DFT results

According to HSE06 on r2SCAN geometries, an O atom (bonded to 2 In and 2 Ga; 3.47 Å from the defect) at interstitial H (charge -1; as a hydroxyl; nearest metals Ga at 2.4 Å, Ga at 2.5 Å, In at 2.6 Å, Ga at 2.7 Å and In at 2.9 Å) in amorphous 1:4:1 indium-gallium-zinc oxide (remark: such values missed their lab check; a learned potential made the glass; metals trap two of the electrons, and in HSE06 such forms are almost never as stable as charge +1; includes a lasting rearrangement of the glass) has a ¹⁷O quadrupolar coupling constant C_Q of 2.87 MHz.

At the r2SCAN+rVV10 level, EtOH adsorbed on amorphous Al2O3 with 7.2 F per nm² (coverage 0.90 per nm², intact) (remark: one small patch, and a learned potential made the glass; the surface is metastable, as it has a lower form) shows a deformation energy of the surface of 0.45 eV, a deformation energy of the adsorbate of 0.07 eV, an adsorbate-slab interaction energy, excluding deformation energies of -2.22 eV and a nonlocal dispersion contribution to the adsorption energy of -0.21 eV.

According to r2SCAN+rVV10, interstitial chromium within the layer of free-standing single-layer 2H-WSe$_{2}$ (remark: the same atoms are lower as another defect; not checked against measurements) has a neutral-state formation energy with body-centred cubic chromium as the reference phase of 4.09 eV.

At the DD-PBE0 level, O-site N in amorphous Ga-Zn mixed oxide ([Ga]:[Zn] = 1:2) (at an O site originally bonded to Ga at 1.89 Å, Zn at 1.96 Å, Zn at 2.01 Å, Zn at 2.02 Å, Fermi level at the conduction band minimum, against ½N2 and ½O2) (remark: a learned potential made the glass; not checked against measurements, and a related check on crystals missed; one site in one model) shows an E$_{form}$, charge state +1 of 6.01 eV and an E$_{form}$, charge state -1 of 3.31 eV.

According to HSE06 on r2SCAN geometries, the intrinsic I$_{1}$ fault on the (0001) plane in CdS in No. 186 (under 2% compressive biaxial strain in the plane) (remark: not checked against measurements) has a fault energy per unit area of 4.0 mJ/m².

At the transition-state theory on r2SCAN+rVV10 level, the reaction HfCl4 → HfCl3* + Cl* on 0.50 ML O/W(110) in the (2×1) phase (3-fold hollow sites) (1.13 nm² cell, gas at 10 Pa) (remark: this method missed its lab check on sticking probabilities; no saddle was found; the product can fall back, so it assumes a further step that takes 1 s) shows a log10 of the net rate per site in s⁻¹ at 150 °C, ignoring competing reactions of 4.2, a log10 of the net rate per site in s⁻¹ at 250 °C, ignoring competing reactions of 4.1, a log10 of the net rate per site in s⁻¹ at 350 °C, ignoring competing reactions of 4.0 and a log10 of the net rate per site in s⁻¹ at 450 °C, ignoring competing reactions of 2.4.

At the PBE0-D3(BJ)//ωB97X-D3(BJ) level, the gas-phase dissociative ionization e⁻ + AlBr3(NCMe) → AlBr3 + MeCN⁺ + 2 e⁻ (NCMe: acetonitrile) (remark: not checked against measurements) shows a thermochemical onset at 0 K of 13.00 eV.

According to ωB97M-V//ωB97X-D3(BJ), gaseous TiCl(OEt) (name: chloro(ethoxo)titanium) (remark: the singlet is spin-contaminated, so the true gap is probably about twice this) has a singlet–triplet splitting ΔE$_{ST}$ (singlet minus triplet, no ZPE) of 0.32 eV.